Calculated properties

According to PBE0-D3(BJ)//ωB97X-D3(BJ), the gas-phase dissociative ionization e⁻ + AuMe(PF3) → Au(PF3) + CH3⁺ + 2 e⁻ (remark: not checked against measurements) has a thermochemical onset at 0 K of 13.26 eV. According to r2SCAN-D4//ωB97X-D3(BJ), the gas-phase dissociative electron attachment e⁻ + Zn(NHMe)2 → Zn(NHMe) + NHMe⁻ (remark: not checked against measurements) has a thermochemical onset at 0 K of 2.76 eV. According to r2SCAN-D4//ωB97X-D3(BJ), the gas-phase electron-impact dissociative ionization e + CF$_{2}$BrI → CF$_{2}$Br⁺ + I + 2e has a thermochemical onset at 0 K of 10.36 eV. According to r2SCAN-D4//ωB97X-D3(BJ), the gas-phase dissociative electron attachment e⁻ + Co(CO)2(NO) → Co(CO)2⁻ + NO (remark: not checked against measurements; a ground state's spin is unsure) has a thermochemical onset at 0 K of 1.40 eV. According to ωB97M-V//ωB97X-D3(BJ), the gas-phase electron-impact dissociative ionization e + SnH$_{2}$I → SnHI⁺ + H + 2e (remark: not checked against measurements) has a thermochemical onset at 0 K of 10.33 eV. At the B2GP-PLYP-D3(BJ)//ωB97X-D3(BJ) level, the gas-phase ion-pair formation e⁻ + GeHMeCl → GeHCl⁻ + CH3⁺ + e⁻ (remark: not checked against measurements) shows a thermochemical onset at 0 K of 10.28 eV. At the PBE0-D3(BJ)//ωB97X-D3(BJ) level, the gas-phase electron-impact dissociative ionization BCl$_{2}$ + e⁻ → Cl⁺ + BCl + 2e⁻ (remark: not checked against measurements) shows a thermochemical onset at 0 K of 16.75 eV. According to r2SCAN-D4//ωB97X-D3(BJ), the dissociative attachment of a free electron to SbFBr (gas phase, products SbBr⁻ and F) (remark: not checked against measurements) has a thermochemical onset at 0 K of 2.83 eV.